Formula; System; Theory; Remark; Result
Ru(0001) (clean surface); "reaction HfCl4 → HfCl3* + Cl* at a full inhibitor layer of isopropanol (bound by iPrOH → C3H7O* + ½ H2; 3.8 per nm²), 1.57 nm² cell, gas at 10 Pa"; transition-state theory on optB88-vdW//r2SCAN+rVV10; "not checked against measurements; from a constrained structure, not a true saddle; the inhibitors move aside, over an unknown barrier; the top may be a constrained point on the way into the layer; with estimated vibrations"; "activation energy for reaction out of the adsorbed state from the Arrhenius equation at 250 °C 0.42 eV; log k (base 10, k in s⁻¹) for the surface reaction from the adsorbed state at 250 °C 8.9; log10 of the reverse rate constant in s⁻¹ at 250 °C 0.5; log10 of the reactive sticking coefficient at 250 °C -4.3"
amorphous HfO₂ with 6.7 OH per 100 Å² of surface; "reaction O-H* + HfCp(NMe2)3 → O-Hf(C5H5)(NMe2)2* + HNMe2 (HfCp(NMe2)3 = (cyclopentadienyl)tris(dimethylamido)hafnium) at a full inhibitor layer of bis(dimethylamino)dimethylsilane (bound by SiMe2(NMe2)2 + H* → SiC4H12N* + C2H7N; 1.7 per nm²), less one molecule per cell,, 1.19 nm² cell, gas at 10 Pa"; transition-state theory on HSE06-D3(BJ)//r2SCAN+rVV10; "not checked against measurements; from a constrained structure, not a true saddle; one patch of a glass that a learned potential made; with estimated vibrations"; "activation energy for reaction out of the adsorbed state from the Arrhenius equation at 250 °C 0.56 eV; log k (base 10, k in s⁻¹) for the surface reaction from the adsorbed state at 250 °C 2.7; log10 of the reverse rate constant in s⁻¹ at 250 °C 9.7; log10 of the reactive sticking coefficient at 250 °C -1.2"
a-Si₃N₄ with chemisorbed WF₅ (NH₂: 4.3 nm⁻², NH: 4.3 nm⁻², formed via N-H* + WF₆ → N-WF₅* + HF); reaction WF5* + H2 → WHF4* + HF, 1.16 nm² cell, gas at 10 Pa; transition-state theory on optB88-vdW//r2SCAN+rVV10; "not checked against measurements; its edge-sharing tetrahedra may be unusually reactive; one patch of a glass that a learned potential made; the precursor's own reaction is doubtful; the products lie above the transition state; the slab has a lower form"; "activation energy for reaction out of the adsorbed state from the Arrhenius equation at 250 °C 0.97 eV; log k (base 10, k in s⁻¹) for the surface reaction from the adsorbed state at 250 °C 0.5; log10 of the reactive sticking coefficient at 250 °C -15.6"
methylated amorphous SiO2 (a model of SiOCH), with 2.8 Si-CH3 and 1.4 OH per nm²; "reaction [C8H17O3P]H* + Ru(EtCp)2 → [C8H17O3P]Ru(EtCp)* + EtCpH (Ru(EtCp)2 = bis(ethylcyclopentadienyl)ruthenium) at a full inhibitor layer of octylphosphonic acid (bound by OctPO3H2 + OH* → PC8H18O3* + H2O; 0.7 per nm²), 1.45 nm² cell, gas at 10 Pa"; transition-state theory on r2SCAN+rVV10; "not checked against measurements; an unconfirmed saddle; one patch of a glass that a learned potential made; the slab may have a lower form; with estimated vibrations"; "activation energy for reaction out of the adsorbed state from the Arrhenius equation at 250 °C 1.96 eV; log₁₀ of the Arrhenius prefactor for the surface reaction starting from the adsorbed state, in s⁻¹, at 250 °C 13.2; log k (base 10, k in s⁻¹) for the surface reaction from the adsorbed state at 250 °C -5.7; log10 of the reverse rate constant in s⁻¹ at 250 °C 5.2; log10 of forward reaction events per site per second at 250 °C, disregarding the reverse reaction -12.2"
amorphous Al2O3 with 7.2 OH per nm²; "reaction [C6H6N]* + MoCp2H2 → H* + [C6H6N]MoH(C5H5)2 (MoCp2H2 = bis(cyclopentadienyl)dihydridomolybdenum) at a full inhibitor layer of aniline (bound by aniline + OH* → C6H6N* + H2O; 4.5 per nm²), less one molecule per cell,, 1.11 nm² cell, gas at 10 Pa"; transition-state theory on rev-vdW-DF2//r2SCAN+rVV10; "not checked against measurements; from a constrained structure, not a true saddle; one patch of a glass that a learned potential made; the slab has a lower form; with estimated vibrations"; "activation energy for reaction out of the adsorbed state from the Arrhenius equation at 250 °C 2.88 eV; log k (base 10, k in s⁻¹) for the surface reaction from the adsorbed state at 250 °C -15.5; log10 of the reactive sticking coefficient at 250 °C -28.1"
m-ZrO₂(-111) hydroxylated with 4.5 bridging OH nm⁻²; reaction O-H* + Ru(tmm)(CO)3 → O-Ru(CO)3(tmm·H)* (Ru(tmm)(CO)3 = tricarbonyl(trimethylenemethane)ruthenium), 1.33 nm² cell, gas at 10 Pa; transition-state theory on optB88-vdW//r2SCAN+rVV10; "r2SCAN+rVV10 missed its lab check on sticking probabilities; a lower path may exist; with estimated vibrations"; "activation energy for reaction out of the adsorbed state from the Arrhenius equation at 250 °C 0.89 eV; log k (base 10, k in s⁻¹) for the surface reaction from the adsorbed state at 250 °C 4.5; log10 of the reverse rate constant in s⁻¹ at 250 °C 5.2; log10 of forward reaction events per site per second at 250 °C, disregarding the reverse reaction -2.0"
bare TiN(100) surface; "reaction [C2H3O2]* + Zr(NMe2)4 → NMe2* + [C2H3O2]Zr(NMe2)3* (Zr(NMe2)4 = tetrakis(dimethylamido)zirconium) at a full inhibitor layer of acetic acid (bound by AcOH → C2H3O2* + ½ H2; 5.6 per nm²), 1.78 nm² cell, gas at 10 Pa"; transition-state theory on optB88-vdW//r2SCAN+rVV10; "not checked against measurements; a higher saddle may lie on the way; an unconfirmed saddle; its electronic state is in doubt; with estimated vibrations"; "activation energy for reaction out of the adsorbed state from the Arrhenius equation at 250 °C 2.06 eV; log k (base 10, k in s⁻¹) for the surface reaction from the adsorbed state at 250 °C -12.4; log10 of forward reaction events per site per second at 250 °C, disregarding the reverse reaction -21.8"
bare W(110); "reaction HfCp(NMe2)3 → Hf(C5H5)(NMe2)2* + NMe2* (HfCp(NMe2)3 = (cyclopentadienyl)tris(dimethylamido)hafnium) at a full inhibitor layer of hexanethiol (bound by HexSH → C6H13S* + ½ H2; 6.1 per nm²), 1.48 nm² cell, gas at 10 Pa"; transition-state theory on rev-vdW-DF2//r2SCAN+rVV10; "not checked against measurements; a structure isn't fully relaxed; a surface atom is drawn up, over an unknown barrier; from a constrained structure, not a true saddle; with estimated vibrations"; "activation energy for reaction out of the adsorbed state from the Arrhenius equation at 250 °C 10.39 eV; log k (base 10, k in s⁻¹) for the surface reaction from the adsorbed state at 250 °C -91.9; log10 of the reactive sticking coefficient at 250 °C -108.8"
Mo(110) (clean surface); reaction pyridine → C5H4N* + H* (by C-H scission), 1.12 nm² cell, gas at 10 Pa; transition-state theory on rev-vdW-DF2//r2SCAN+rVV10; this method missed its lab check on sticking probabilities; "activation energy for reaction out of the adsorbed state from the Arrhenius equation at 250 °C 0.64 eV; log k (base 10, k in s⁻¹) for the surface reaction from the adsorbed state at 250 °C 7.2; log10 of the reverse rate constant in s⁻¹ at 250 °C 5.4; log10 of the reactive sticking coefficient at 250 °C 0.0"
model native oxide of Mo: a-MoO₃, 4.1 OH nm⁻²; "reaction [C2H3O2]* + Hf(NMe2)4 → NMe2* + [C2H3O2]Hf(NMe2)3* (Hf(NMe2)4 = tetrakis(dimethylamido)hafnium) at a full inhibitor layer of acetic acid (bound by AcOH + OH* → C2H3O2* + H2O; 4.1 per nm²), 1.46 nm² cell, gas at 10 Pa"; transition-state theory on rev-vdW-DF2//r2SCAN+rVV10; "not checked against measurements; a lower path may exist; from a constrained structure, not a true saddle; includes a rearrangement of the surface; one patch of a glass that a learned potential made; the reference layer relaxed to a lower form; with estimated vibrations"; "activation energy for reaction out of the adsorbed state from the Arrhenius equation at 250 °C 0.29 eV; log k (base 10, k in s⁻¹) for the surface reaction from the adsorbed state at 250 °C 9.8"
amorphous Ta₂O₅ with 4.7 OH per 100 Å² of surface; "reaction O-H* + Ru(tmm)(CO)3 → O-Ru(CO)3(tmm·H)* (Ru(tmm)(CO)3 = tricarbonyl(trimethylenemethane)ruthenium) at a full inhibitor layer of trimethoxy(propyl)silane (bound by Si(nPr)(OMe)3 + H* → SiC5H13O2* + CH4O; 1.6 per nm²), 1.27 nm² cell, gas at 10 Pa"; transition-state theory on r2SCAN+rVV10; "not checked against measurements; a higher saddle may lie on the way; an unconfirmed saddle; one patch of a glass that a learned potential made; the slab has a lower form; with estimated vibrations"; "activation energy for reaction out of the adsorbed state from the Arrhenius equation at 250 °C 1.42 eV; log₁₀ of the Arrhenius prefactor for the surface reaction starting from the adsorbed state, in s⁻¹, at 250 °C 13.3; log k (base 10, k in s⁻¹) for the surface reaction from the adsorbed state at 250 °C -0.4; log10 of the reverse rate constant in s⁻¹ at 250 °C 0.7; log10 of forward reaction events per site per second at 250 °C, disregarding the reverse reaction -8.1"
Cu(111) (clean surface); "reaction [C5HF6O2]* + Ru(tmm)(CO)3 → [C5HF6O2]Ru(tmm)(CO)2* + CO (Ru(tmm)(CO)3 = tricarbonyl(trimethylenemethane)ruthenium) at a full inhibitor layer of hexafluoroacetylacetone (enol) (bound by Hhfac → C5HO2F6* + ½ H2; 2.7 per nm²), 1.48 nm² cell, gas at 10 Pa"; transition-state theory on r2SCAN+rVV10; "not checked against measurements; an unconfirmed saddle; with estimated vibrations"; "activation energy for reaction out of the adsorbed state from the Arrhenius equation at 250 °C 2.38 eV; log₁₀ of the Arrhenius prefactor for the surface reaction starting from the adsorbed state, in s⁻¹, at 250 °C 13.0; log k (base 10, k in s⁻¹) for the surface reaction from the adsorbed state at 250 °C -9.9; log10 of the reverse rate constant in s⁻¹ at 250 °C 8.5; log10 of the reactive sticking coefficient at 250 °C -24.1"